{"formula": "interface between Al₃Au and HfO₂", "xc": "r2SCAN", "remark": "a learned potential made the glass; this method failed a lab check: effective work function on HfO₂", "effective work function of the metal on the dielectric [eV]": 3.37}
{"formula": "interface between SbTa and SiO₂", "xc": "r2SCAN", "remark": "a learned potential made the glass", "effective work function of the metal on the dielectric [eV]": 4.40, "metal work function after separation from the dielectric [eV]": 4.45, "unrelaxed work of separation [J m-2]": 0.037}
{"formula": "interface between HfZr and ZrO₂", "xc": "r2SCAN", "remark": "a learned potential made the glass; this method failed a lab check: effective work function on HfO₂", "effective work function of the metal on the dielectric [eV]": 3.72}
{"formula": "interface between Pb₃Ba and Al₂O₃", "xc": "r2SCAN", "remark": "a learned potential made the glass; this method failed a lab check: effective work function on HfO₂", "effective work function of the metal on the dielectric [eV]": 3.44}
{"formula": "interface between Rh₃Nb and SiO₂", "xc": "r2SCAN", "remark": "a learned potential made the glass", "effective work function of the metal on the dielectric [eV]": 4.31, "metal work function after separation from the dielectric [eV]": 4.49, "unrelaxed work of separation [J m-2]": 0.903}
{"formula": "Ag on amorphous SiO2", "xc": "r2SCAN", "remark": "a learned potential made the glass", "effective work function of the metal on the dielectric [eV]": 3.98, "metal work function after separation from the dielectric [eV]": 4.03, "unrelaxed work of separation [J m-2]": 0.238}
{"formula": "interface between Sc₃Mg and Al₂O₃", "xc": "r2SCAN", "remark": "a learned potential made the glass; this method failed a lab check: effective work function on HfO₂", "effective work function of the metal on the dielectric [eV]": 3.40}
{"formula": "Sb3Pt on amorphous Al2O3", "xc": "r2SCAN", "remark": "a learned potential made the glass; this method failed a lab check: effective work function on HfO₂", "effective work function of the metal on the dielectric [eV]": 4.70}
{"formula": "interface between Y₃Ti and HfO₂", "xc": "r2SCAN", "remark": "a learned potential made the glass; this method failed a lab check: effective work function on HfO₂", "effective work function of the metal on the dielectric [eV]": 3.34}
{"formula": "interface between LaW and ZrO₂", "xc": "r2SCAN", "remark": "a learned potential made the glass; this method failed a lab check: effective work function on HfO₂", "effective work function of the metal on the dielectric [eV]": 3.52}
{"formula": "interface between AlV and Al₂O₃", "xc": "r2SCAN", "remark": "a learned potential made the glass; this method failed a lab check: effective work function on HfO₂", "effective work function of the metal on the dielectric [eV]": 3.73}
{"formula": "interface between Mo₃Sn and ZrO₂", "xc": "r2SCAN", "remark": "a learned potential made the glass; this method failed a lab check: effective work function on HfO₂", "effective work function of the metal on the dielectric [eV]": 4.17}
{"formula": "interface between CdTa and SiO₂", "xc": "r2SCAN", "remark": "a learned potential made the glass", "effective work function of the metal on the dielectric [eV]": 3.67, "metal work function after separation from the dielectric [eV]": 3.83, "unrelaxed work of separation [J m-2]": 0.303}
{"formula": "interface between NbPd and ZrO₂", "xc": "r2SCAN", "remark": "a learned potential made the glass; this method failed a lab check: effective work function on HfO₂", "effective work function of the metal on the dielectric [eV]": 4.07}
{"formula": "interface between RuSb and SiO₂", "xc": "r2SCAN", "remark": "a learned potential made the glass", "effective work function of the metal on the dielectric [eV]": 4.45, "metal work function after separation from the dielectric [eV]": 4.48, "unrelaxed work of separation [J m-2]": 0.026}
{"formula": "interface between RuSi and ZrO₂", "xc": "r2SCAN", "remark": "a learned potential made the glass; this method failed a lab check: effective work function on HfO₂", "effective work function of the metal on the dielectric [eV]": 4.18}
{"formula": "interface between CdRu and Al₂O₃", "xc": "r2SCAN", "remark": "a learned potential made the glass; this method failed a lab check: effective work function on HfO₂", "effective work function of the metal on the dielectric [eV]": 3.90}
{"formula": "interface between Pb and HfO₂", "xc": "r2SCAN", "remark": "a learned potential made the glass; this method failed a lab check: effective work function on HfO₂", "effective work function of the metal on the dielectric [eV]": 4.12}
{"formula": "interface between Fe and HfO₂", "xc": "r2SCAN", "remark": "a learned potential made the glass; this method failed a lab check: effective work function on HfO₂", "effective work function of the metal on the dielectric [eV]": 4.15}
{"formula": "interface between Ru₃Os and HfO₂", "xc": "r2SCAN", "remark": "a learned potential made the glass; this method failed a lab check: effective work function on HfO₂", "effective work function of the metal on the dielectric [eV]": 4.44}
{"formula": "interface between Ta₃Ir and HfO₂", "xc": "r2SCAN", "remark": "a learned potential made the glass; this method failed a lab check: effective work function on HfO₂", "effective work function of the metal on the dielectric [eV]": 3.77}
{"formula": "interface between CdHf and ZrO₂", "xc": "r2SCAN", "remark": "a learned potential made the glass; this method failed a lab check: effective work function on HfO₂", "effective work function of the metal on the dielectric [eV]": 3.73}
{"formula": "interface between Ni₃Ir and Al₂O₃", "xc": "r2SCAN", "remark": "a learned potential made the glass; this method failed a lab check: effective work function on HfO₂", "effective work function of the metal on the dielectric [eV]": 4.43}
{"formula": "interface between Tl₃Ni and HfO₂", "xc": "r2SCAN", "remark": "a learned potential made the glass; this method failed a lab check: effective work function on HfO₂", "effective work function of the metal on the dielectric [eV]": 3.88}